Computed values

amorphous Si3N4 with 4.3 NH2 and 4.3 NH per nm², reaction N-H* + HfCp(NMe2)3 → N-Hf(C5H5)(NMe2)2* + HNMe2 (HfCp(NMe2)3 = (cyclopentadienyl)tris(dimethylamido)hafnium) at a full inhibitor layer of methanesulfonic acid (bound by MeSO3H + NH2* → CH3SO3* + NH3; 3.4 per nm²), less one molecule per cell,, 1.16 nm² cell, gas at 10 Pa
functional: transition-state theory on ωB97M-V//r2SCAN+rVV10
remark: not checked against measurements; its edge-sharing tetrahedra may be unusually reactive; no saddle was found; one patch of a glass that a learned potential made; the products lie above the transition state; the slab has a lower form; with estimated vibrations
log10 of the reaction probability at 250 °C: -17.5

amorphous Ga-Zn-O with Ga:Zn = 5:1, O atom (bonded to 3 Ga at 1.84 to 2.03 Å), non-defective cell, melt-quench realization 1
functional: HSE06 on r2SCAN geometries
remark: such values missed their lab check; a learned potential made the glass
¹⁷O C_Q: 5.51 MHz

O-precovered Rh(111) (7.9 O per nm²) with adsorbed CH, periodic surface cell of 1.01 square nanometres
functional: optB88-vdW//rev-vdW-DF2
remark: the same calculation in rev-vdW-DF2 missed its lab check on clean surfaces; the layer rearranges into a higher form than its reference, and a lower one may exist; the search may have missed a lower arrangement of the layer
E_f (vs. CH4(g), H2(g)): 1.51 eV
shift in adsorption energy vs. the clean surface (positive if weaker): 0.86 eV

Cu(111) with an adatom, reaction CuCl(CNCH3)* → CuCl(CNCH3)(g) at the added Cu atom (originally bonded to 3 Cu), 1.37 nm² cell
functional: rev-vdW-DF2//r2SCAN+rVV10
remark: not checked against measurements
etch product desorption energy: 1.39 eV

adsorbed CCN on Si-terminated C54-TiSi2(111)
functional: RPBE//rev-vdW-DF2
remark: the same calculation in rev-vdW-DF2 missed its lab check; the surface itself rearranges
reaction energy to form it from the gases CH4, NH3 and H2: 4.52 eV

tungsten silicide (I4/mmm, #139), (110) stacking fault, displacement vector 1/4[1-11], under 2% biaxial compression in the fault plane
functional: LDA on r2SCAN geometries
remark: the same calculation in r2SCAN missed its lab check
fault energy per unit area: 536 mJ/m²

surface reaction CH3C(CH)CHC(CH2)CH3(ads) + O(ads) → CH3C(CH)CHC(CH)CH3(ads) + OH(ads) on Ru(10-15)
functional: RPBE//rev-vdW-DF2
remark: not checked against measurements
reaction energy E_rxn, non-interacting separate adsorbates: -0.07 eV

Si0.5Ge0.5(100)-(2×1), with one Cl on each dimer atom, etch step (*Ge)SiCl3 → *GeCl + SiCl2(g) (SiCl2 leaving; once the site has reacted with 2 HCl), at the Si that starts bonded to Cl at 2.03, Cl at 2.03, Cl at 2.04 and Ge at 2.43 Å, whose 2.03 Å bond breaks, whose 2.43 Å bond breaks, 1.22 nm² cell
functional: HSE06-D3(BJ)//r2SCAN+rVV10 with a ωB97M-V cluster correction
remark: not checked against measurements; includes the strain of a crowded layer; may include the relief of strain in an etched pit; one random arrangement of the alloy
reaction energy (to the adsorbed products, before desorption): 1.28 eV